Calculated properties

## vacuum-separated ZrO2 (011) slab containing 12 cation planes and constructed from the non-centrosymmetric orthorhombic structure (space group Pca2_1), polar axis c, with 1 × (OH⁻ added on the positive face and H⁺ added on the negative face) per 38 Å² cell
r²SCAN+rVV10 results
remark: not checked against measurements; sensitive to the arrangement of H
vacuum level at the polarization's positive face minus that at its negative face: 1.25 eV

## a free-standing (101) film of 8 cation layers cut from polar orthorhombic (Pca21) Hf0.5Zr0.5O2, polar axis c, Hf and Zr in alternate planes, with 5 H2O taken up on each face per 37 Å² cell
r²SCAN+rVV10 results
remark: not checked against measurements; some molecules are loosely bound and turn easily; sensitive to the arrangement of H
vacuum level at the polarization's positive face minus that at its negative face: -3.73 eV
change in ionisation energy from the bare film (from the bulk band edge, mean of both faces): -0.18 eV

## vacuum-separated HfO2 (111) slab containing 5 cation planes and constructed from the non-centrosymmetric orthorhombic structure (space group Pca2_1), polar axis c, at -1.5% biaxial strain, with 1 × (OH⁻ added on the positive face and H⁺ added on the negative face) per 44 Å² cell
LDA on r²SCAN+rVV10 geometries results
remark: not checked against measurements; sensitive to the arrangement of H
vacuum level at the polarization's positive face minus that at its negative face: 0.29 eV